Formula	Space group	Method	Remark	Net magnetic moment [μB/atom]
Mn4GeTe5	R-3m	hybrid DFT (HSE06)	not the ground state	2.00
Gd₂Pd₆In	P3̄m1, no. 164	SOGGA	-	1.58